* monoclinic ZrO2 (P21/c), Ti on Zr's site, charge -1, spin 1/2, about C1 symmetry, nucleus: Zr with 7 O at 2.08 to 2.27 Å, 3.45 Å from the atom with the most spin: r2SCAN on HSE06 geometries (remark: hardly checked against measurements for such a metal; the isotropic part is numerically unsure by about 3 MHz; the isotropic part lacks core polarization; in a test radical the isotropic part was over 25% off the all-electron value) isotropic component of the ⁹¹Zr hyperfine tensor -3.20 MHz
* ordered Hf₀.₅Zr₀.₅O₂ (#7), fluorine-fluorine pair (F_O–F_O), polar orthorhombic phase, Hf and Zr in alternate (001) planes, charge -1, spin 1/2, on the O site with 1 Hf and 2 Zr at a mean 2.11 Å and the O site with 1 Hf and 2 Zr at a mean 2.11 Å, about C1 symmetry, nucleus: Zr with 6 O at 2.09 to 2.55 Å and 1 F at 2.14 Å, 3.31 Å from the atom with the most spin: DD-PBE0 on HSE06 geometries (remark: hardly checked against measurements for such a metal; this charge is never the stable one; much of the isotropic part may be the PAW potential's error; the isotropic part is numerically unsure by about 3 MHz; the orbital term is left out, and may be large; the isotropic part lacks core polarization) isotropic component of the ⁹¹Zr hyperfine tensor -27.6 MHz